Simulation summary

rhombohedral Ca4AuAg2 (space group R-3m), Cd atom occupying an Ag lattice site (CdAg), 1 in 8 by HSE12s → DOS near EF (about ±0.4 eV) 0.609 states/eV per atom
monoclinic KLa2TaO6 (space group C2/m), neutral vacancy on the O sublattice (VO) (site 4 of 4), 40-atom cell, from the pure elements by PBEsol → energy of formation 6.16 eV
trigonal Ca2MgIn6 (space group P-3m1) by PBEsol → bulk modulus K 44 GPa
monoclinic Na3AgAl2B2S8 (space group C2) by PBEsol → formation energy per atom -0.86 eV atom⁻¹
orthorhombic K3AuSn4 (space group Pmmn), Sb atom occupying a Sn lattice site (SbSn) (site 2 of 2), 1 in 16 by r2SCAN → unit cell dimension a 6.950 Å, unit-cell edge length b 12.67 Å, lattice constant c 6.557 Å, average of the 4 shortest interatomic distances from the doping site 2.989 Å, ΔV/V (per-atom volumes) -0.818 %
orthorhombic YPd6Zn5 (010) (space group Cmmm), 18.5 Å film by r2SCAN → DOS near EF (about ±0.2 eV) 0.402 states/eV per atom
triclinic Ta3Nb2TiC6 (space group P1), neutral vacancy on the Ta sublattice (VTa) (site 3 of 3), 24-atom cell, from the pure elements by r2SCAN → energy of formation 5.39 eV
InPS2Se2 (space group P1), Zn substituting for In, 1 in 6 by PBEsol → substitution energy 0.78 eV